Calculated properties

| crystal | symmetry | system | theory | remark | work function [eV] |
|---|---|---|---|---|---|
| AlTi | - | (110) surface slab, roughly 10 Å in thickness, a {100} face of the cubic parent, outermost aluminum substituted with silicon | DFT (PBE) | - | 3.67 |
| Be2NbSi2Y (11-20) surface | P-3m1 | thickness t = 5.6 Å | DFT (PBE) | - | 4.29 |
| NbCo6Ge6 | P6/mmm | (10-11) surface, 3.7 Å film | DFT (PBE) | - | 4.52 |
| SiTe3Zn | R3m | 2D sheet, 1 layer thick | rev-vdW-DF2 | doubtful | 5.01 |